First-principles data

Task: estimate the SevenNet-l3i5 (machine-learned potential) result for RbSrFe<sub>4</sub>As<sub>4</sub> in C2/m, No. 12.
Answer: bulk modulus 61 GPa

Task: estimate the GW (G0W0@PBE) result for CdZrCSe in P3m1, No. 156 (+2% axial strain in the [0001] direction).
Answer: calculated minimum direct band gap 1.460 eV

Q: What does PET-OMat-S (machine-learned potential) give for Mn<sub>3</sub>Co<sub>3</sub>Ni<sub>2</sub>N<sub>2</sub> in Pmmm, No. 47?
A: The ΔH<sub>f</sub> is -0.1 eV/atom.

Task: estimate the GGA-PBE result for tungsten diarsenide in I4/mmm, No. 139.
Answer: lowest optical-branch frequency at the BZ center (negative for an imaginary mode) 108.4 cm-1

Task: estimate the DFT-LDA result for rutile SnO2 in P42/mnm (+3% biaxial strain in the (001) plane).
Answer: mean in-plane normal stress in the tension-positive convention 8.468 GPa

Q: What does GGA-PBEsol give for HfZrTi<sub>2</sub>O<sub>8</sub> in Pm, No. 6?
A: The ΔH<sub>f</sub> is -3.2 eV/atom.

Task: estimate the GFN1-xTB (tight binding) result for Sn in I4/mmm.
Answer: Hill shear modulus 11.02 GPa, modulus of elasticity (Hill average) 30.87 GPa, elastic stiffness coefficient c<sub>11</sub> 58.35 GPa, elastic stiffness coefficient c<sub>12</sub> 42.42 GPa, elastic stiffness coefficient c<sub>13</sub> 46.75 GPa and elastic stiffness coefficient c<sub>33</sub> 88.67 GPa
Experiment gives Sn (tetragonal, I41/amd) a shear modulus of 18 GPa (298 K). Experiment gives Sn (β, I41/amd) a Young's modulus of 49.9 GPa (293 K).

Q: What does mBJ give for ZrSi<sub>2</sub>O<sub>6</sub> in C222, No. 21?
A: The calculated band gap E<sub>g</sub> is 6.3 eV.